Computed values

ωB97M-V//ωB97X-D3(BJ) gives gaseous Sc(allyl)2 (name: bis(allyl)scandium) (remark: not checked against measurements) an adiabatic ionization energy of 5.25 eV.
PBE0-D3(BJ)//ωB97X-D3(BJ) predicts that the gas-phase formation of MoO(C2H5)F3 and Al(C2H5)2F from MoOF4 and Al(C2H5)3 via ligand exchange (remark: not checked against measurements) has a molar reaction enthalpy ΔrH at T = 298 K of -96.0 kJ mol⁻¹.
HSE06 predicts that the Pb(Mg) defect in tetragonal magnesium difluoride (μi = μi(pure element) for every species) (remark: not checked against measurements) has a defect formation energy at mid-gap of 5.79 eV, a stable charge state q at midgap EF of 0.00 e, a charge-state +2 formation energy (EF at the VB maximum) of 0.55 eV, a charge-state +1 formation energy (EF at the VB maximum) of 2.88 eV, a charge-state 0 formation energy (EF at the VB maximum) of 5.79 eV and a charge-state -1 formation energy (EF at the VB maximum) of 14.97 eV.
optB86b-vdW gives bilayer GaSe (parallel, AbbA BccB → AbbA CaaC sliding) (2 GPa out-of-plane compression, bottom-to-top site notation, anions capitalized) (remark: not checked against measurements; sensitive to the choice of valence shells) a sliding activation barrier Ea of 32.31 meV per unit cell, an activation energy per unit area for layer sliding of 2.621 meV/Å² and an interlayer shear strength of 602 MPa.
B3LYP-D4/C-PCM gives the fourth transition state in the aqueous oxidation of the Ge-Si bond of Ge(SiH3)2(OH)-SiH3 (a cluster model of SiGe) by H2O2 with F⁻ (3 further explicit waters, etchant at 1 mol/L, its parts already together, multistep oxidation; at this point: Si-F breaks) a Ge–Si(leaving group) distance of 4.368 Å and an abs(ν_imag) of 111 1/cm.
one-shot HSE06 on r2SCAN+rVV10 orbitals and geometries predicts that a polar o-phase (Pca21) ZrO2 (010) film with 6 layers of metal ions and vacuum on both sides (2 Y_Zr (top cation layer) + 1 V_O per 2×1 cell, cell area 54 Å², clean slab, polar axis ∥ [001]) (remark: not checked against measurements; the k-mesh can miss a band edge) has an ionization energy (IE) on the side nearer the dopant atoms of 7.24 eV, an ionization energy (IE) on the side opposite the dopants of 8.76 eV, an E_vac − E_CBM at the surface near the dopants of 2.30 eV, an electron affinity (EA) at the face farther from the dopants of 3.82 eV and a calculated energy gap (counting any surface states) of 4.94 eV.
RPBE on r2SCAN geometries predicts that vacancy-assisted iron migration in hexagonal vanadium(III) nitride (VN) in P-6m2, No. 187 (substituting for N, as a complex with a vacant N site) (remark: not checked against measurements) has an impurity–vacancy binding energy (positive if attractive) of 1.40 eV.
r2SCAN+rVV10 gives the reaction H2S(g) → SH* + H* (dissociative adsorption; SH goes to the Ga atom and H to the As atom) at two top atoms that face each other across a trough (bare Ga and bare As) on clean GaAs(110) surface (periodic surface cell, 1.35 nm²) a net Bader charge of the reacting Ga atom at the saddle point of 0.84 e, a net Bader charge of the reacting As atom at the saddle point of -0.57 e, a net Bader charge of the reacting S atom at the saddle point of -0.39 e and a net Bader charge of the reacting H atom at the saddle point of 0.08 e.
rev-vdW-DF2 gives an ordered monolayer of the silanetriol C4H12O3Si (O-H* + R-Si(OH)3 → O-Si(OH)2R* + H2O, R = butyl) on hydroxylated α-Al2O3(1-102), with 4.1 terminal OH and 4.1 bridging OH per nm² (4.11 molecules per nm², 1 per cell) (remark: not checked against measurements; the silanes aren't cross-linked) a ΔE_rxn per molecule (vs uncoated surface + gas, negative if favourable) of -2.08 eV and a monolayer formation energy per unit area from the uncoated surface and the gas (negative if favourable) of -8.5 eV/nm².
r2SCAN gives B(Al)-S(N) in wurtzite aluminium nitride (most favourable atomic arrangement for each defect charge) (remark: not checked against measurements) a (+/−) defect level above the top of the valence band of 4.53 eV, a rate of change with pressure of ET − EV for the (+1/-1) level of 15 meV/GPa and a pressure coefficient of EC − ε(+1/-1) of 27 meV/GPa.
HSE06 on r2SCAN geometries predicts that an O atom (bonded to 2 In and 3 Zn; 3.57 Å from the defect) at interstitial H (charge -1; as a hydroxyl; nearest metals Zn at 2.4 Å, Zn at 2.4 Å, Zn at 2.4 Å, Zn at 2.4 Å and In at 2.5 Å) in amorphous In-Zn mixed oxide with a molar In-to-Zn ratio of 1:2 (remark: such values missed their lab check; a learned potential made the glass; it may ionize in a larger cell; metals trap two of the electrons, and in HSE06 such forms are almost never as stable as charge +1) has a C_Q(¹⁷O) of 2.88 MHz.
rev-vdW-DF2 predicts that Ru(cymene)(tmm) adsorbed on Ru(0001) precovered with 1.9 tmm per nm² (1.59 nm² cell, cymene: p-cymene, tmm: trimethylenemethane) (remark: this method missed its lab check on clean surfaces; it binds differently on the clean surface) has a change in adsorption energy relative to the clean surface (positive = weaker binding) of 0.81 eV.